First-principles data

compound	symmetry	system	functional	remark	top zone-centre optical mode [cm-1]
ScGd3O	Pm-3m	(001) plane strained biaxially by +2.4%, remaining dimensions unchanged	DFT-PBEsol	not the ground state; without LO-TO splitting	301